* clean Ru(0001) vs. methylated amorphous SiO2 as a proxy for SiOCH, with Si-CH3 and OH densities of 2.8 and 1.4 nm⁻², initial uptake of tricarbonyl(2,3-dimethylbutadiene)ruthenium after the inhibitor acetic acid (100 Pa; a full layer wherever it stays), gas-phase precursor at a pressure of 10 Pa: transition-state theory on optB88-vdW//r2SCAN+rVV10 (no better than guessing on published processes) (remark: r2SCAN+rVV10 missed its lab check on sticking probabilities; first steps on ideal surfaces, not a film's selectivity; one patch of a glass that a learned potential made; the slab may have a lower form; this approach missed its lab check on selectivity; uptake on Ru(0001) is rough; uptake on SiOCH may be too high) log10 uptake rate on Ru(0001) minus log10 uptake rate on SiOCH at 150 °C -12.4, log10 uptake rate on Ru(0001) minus log10 uptake rate on SiOCH at 250 °C -10.2, log10 uptake rate on Ru(0001) minus log10 uptake rate on SiOCH at 350 °C -8.8